Computed values

hexagonal Sc4InSnC2 (P-6m2), La(Sc) center (site 1 of 2), on 1 of 16 sublattice sites / MACE-MPA-0 (machine-learned potential) / substitution energy: 1.36 eV
AgP2BiS6 (P-1), Se substituting for S (site 2 of 6), 1 in 24 / hybrid DFT (HSE06) (remark: doubtful: it includes the strain energy of another functional's geometry) / substitution energy: 0.13 eV
triclinic ordered GaTe0.375S0.625 (P1), P(S) center (site 4 of 5), on 1 of 10 sublattice sites / PBEsol+D3 (remark: doubtful: it includes the strain energy of another functional's geometry) / substitution energy: 1.37 eV
monoclinic In3Ga2AlAs6 (P2), Pb(In) center (site 2 of 2), on 1 of 6 sublattice sites / DFT-PBEsol (remark: doubtful) / substitution energy: 1.16 eV
tetragonal KCuH2 (I-42d), Zn(Cu) center, on 1 of 8 sublattice sites / DFT-PBEsol (remark: doubtful) / substitution energy: 1.53 eV
tetragonal Co2NiCuAl4 (P4mm), Fe(Ni) center, on 1 of 4 sublattice sites / DFT (r2SCAN) (remark: doubtful) / substitution energy: 0.75 eV
tetragonal Y2BiO2 (I4/mmm), Zr(Bi) center, on 1 of 5 sublattice sites / PET-MAD-S 1.6 (machine-learned potential) / substitution energy: 2.45 eV
orthorhombic Sr2Cu3O5 (Cmmm), S(O) center (site 2 of 3), on 1 of 20 sublattice sites / hybrid DFT (HSE06) / substitution energy: 1.95 eV
tetragonal LaIn2Sn (P4/mmm), Ba(La) center, on 1 of 8 sublattice sites / MACE-MPA-0 (machine-learned potential) / substitution energy: 1.01 eV
cubic TiAuAl (F-43m), Zr(Ti) center, on 1 of 8 sublattice sites / PET-OMat-S+D3(BJ) (machine-learned potential) / substitution energy: -0.23 eV
tetragonal AgGa2Se4 (I-4), Al(Ga) center (site 1 of 2), on 1 of 10 sublattice sites / DFT-PBEsol / substitution energy: -0.55 eV
B2 RuAl (Pm-3m), W(Al) center, on 1 of 16 sublattice sites / hybrid DFT (HSE06) / substitution energy: -0.21 eV